Al [Fm-3m], cleavage through a sheet of Ta on Al sites in the (111) plane, 3.63 Ta per nm² or 1 per 4 primitive cells of the plane, neutral cell, cut between atomic planes 2.30 Å apart
functional: PBEsol on rescaled r²SCAN geometries
remark: not checked against measurements
relaxed W_sep (total for the two surfaces): 2.26 J/m2

cubic Cu [Fm-3m, #225], (111) cleavage with Be replacing Cu atoms at the fracture plane, 4.52 Be atoms/nm² (1 per 4 primitive surface cells), charge-neutral supercell, cleaved between atomic layers 2.06 Å apart
functional: RPBE on rescaled r²SCAN geometries
remark: not checked against measurements
relaxed W_sep (total for the two surfaces): 2.35 J/m2

cubic MgO [Fm-3m, #225], (210) cleavage, cut between atomic planes 0.94 Å apart, with Mg and O outermost on both sides, reconstructed in a cell of 4.20 × 9.38 Å
functional: PBEsol on rescaled r²SCAN geometries
remark: not checked against measurements
work of cleavage into two relaxed surfaces with the energetically most favourable structure found at the r2SCAN level: 3.03 J/m2

AuAl2 [Fm-3m], cleavage on the (100) plane, fluorite-type structure, cut between atomic planes 1.50 Å apart, with Al outermost on one side and Au on the other
functional: PBEsol on rescaled r²SCAN geometries
remark: not checked against measurements
work of cleavage into two relaxed (1×1) surfaces: 3.36 J/m2
unrelaxed cleavage energy (total for both faces): 3.45 J/m2
peak cohesive stress in unrelaxed cleavage, approximated by the stress at r2SCAN's peak-stress opening: 20.2 GPa